Computed values

| compound | space group | theory | remark | magnetic moment per atom [μB per atom] |
|---|---|---|---|---|
| KCuGeS3 | C2/c | r²SCAN | - | 0.00 |
| Al3Ca3SrSi5 | P3m1 | r²SCAN | - | 0.00 |
| AlHf2C MAX phase | P6_3/mmc | GGA-PBEsol | - | 0.00 |
| Hf2CeGeO8 | I-42m | HSE | - | 0.00 |
| La2AsCl2 | R-3m | vdW-DF3-opt2 | - | 0.00 |
| Re2Ba2O9 | P2_12_12_1 | GGA-PBEsol | - | 0.00 |
| ZrPd2Pt | P4/mmm | r²SCAN | - | 0.00 |
| ThNd9 | P4/m | r2SCAN+rVV10 | 4f moments left out | 0.00 |
| SrMg3Ga2 | P6/mmm | r²SCAN | - | 0.00 |
| VO2F | C2/m | r2SCAN+U | - | 0.00 |
| TlSbSeS | P-1 | r2SCAN+rVV10 | - | 0.00 |
| AlMoSi | P3_212 | r²SCAN | - | 0.00 |
| Al2Mg3B8O | R-3m | r²SCAN | - | 0.00 |
| PdBa2O2F2 | I4/mmm | r²SCAN | the magnetic order is undecided | 0.02 |
| PtGeIrAsS2 | Pc | r2SCAN+rVV10 | - | 0.00 |
| HfMgSb2O8 | Immm | r²SCAN | - | 0.00 |
| RhCu3Be4 | Im-3m | r²SCAN | - | 0.00 |
| WSc2B6 | R-3m | r²SCAN | - | 0.00 |
| VOF4 | P2_1/m | r²SCAN | - | 0.00 |
| SnTa2MoSe3S3 | P63 | HSEsol | - | 0.00 |
| AlBiLuTe3 | P-3m1 | r2SCAN+D4 | - | 0.00 |
| Cu3Ge15O26 | Cm | r²SCAN | - | 0.00 |
| Ga12PtCa4 | Im-3m | r²SCAN | - | 0.00 |
| In2AsTe4 | R-3m | rVV10 | - | 0.00 |